Calculated properties

[PBEsol] Al5InPAs5 in P1, triclinic, V_{As}[0] (site 1 of 5), 36-atom cell (remark: doubtful: the moment doesn't fit the electron count, so bands are partly filled on this k-mesh): net spin magnetization integrated over the cell = 0.833 μ_B, largest local spin magnetic moment μ_spin = 0.052 μ_B
[PBEsol] Sr-åkermanite (strontium magnesium disilicate) in P-421m, tetragonal, Au_{Mg}, 1 in 4: net spin magnetization integrated over the cell = 1 μ_B, largest local spin magnetic moment μ_spin = 0.299 μ_B